Simulation summary

## monoclinic Ta2WMoP4 (Cm), neutral molybdenum on the tantalum site (site 1 of 2), 24-atom cell
LAK results
density of states within about 0.4 eV of the Fermi level: 0.420 states/eV per atom

## monoclinic Nb3Co3Ni5 (Cm)
PBE results
density of states within about 0.4 eV of the Fermi level: 0.966 states/eV per atom
spin polarisation near the Fermi level: -7.12 %
largest spin moment on one atom: 0.222 μB
energy of mixing from Nb3Co8 and Nb3Ni8 in the C2/m structure: 17.11 meV/atom

## rhombohedral Au2In3Sn (R-3m)
r2SCAN results
density of states within about 0.4 eV of the Fermi level: 0.311 states/eV per atom

## trigonal NbSi5C3Ge3 (P3m1), nitrogen at the carbon position (site 3 of 3), 16.7% N
PBE results
density of states within about 0.4 eV of the Fermi level: 0.308 states/eV per atom

## hexagonal TaW3S8 (P-6m2), antimony at the sulfur position (site 1 of 4), 12.5% Sb
LDA results
density of states within about 0.4 eV of the Fermi level: 0.298 states/eV per atom

## orthorhombic Ti2TaWSi4 (Pmm2)
PBEsol results
density of states within about 0.4 eV of the Fermi level: 0.474 states/eV per atom

## orthorhombic WMo (Pmm2), zirconium at the tungsten position (site 3 of 4), 1 in 16
rev-vdW-DF2 results
density of states within about 0.4 eV of the Fermi level: 0.510 states/eV per atom

## Hg2AsI (R3m), Se substituting for As, 14.3% Se
PBEsol results
density of states within about 0.4 eV of the Fermi level: 0.151 states/eV per atom

## 3R-CaSi2 (R-3m), under -1.2% of biaxial strain in the (0001) plane
PBE results
remark: doubtful
density of states within about 0.4 eV of the Fermi level: 0.212 states/eV per atom

## trigonal TaNb3S4Se4 (P3m1), neutral native sulfur interstitial, 36-atom cell
r2SCAN+D3(BJ) results
density of states within about 0.4 eV of the Fermi level: 0.574 states/eV per atom

## tetragonal CoNiSi4 (P4/mmm), copper at the nickel position, 1 in 4
PBE results
density of states within about 0.4 eV of the Fermi level: 0.197 states/eV per atom

## Fe3Co2Ni3 (P-4m2)
PBE results
density of states within about 0.4 eV of the Fermi level: 0.913 states/eV per atom
spin polarisation near the Fermi level: -42.80 %
largest spin moment on one atom: 2.601 μB